DFT results

With r2SCAN+rVV10//rev-vdW-DF2, we obtain for NH₃ adsorbed on the Ru(101̄5) surface with 1.8 preadsorbed EtCp ligands per nm² (slab area 1.69 × 10⁻¹⁴ cm² per cell) (remark: the same calculation in rev-vdW-DF2 missed its lab check on clean surfaces) a surface binding energy of the adsorbate, Eb (negative if bound) of -1.09 eV.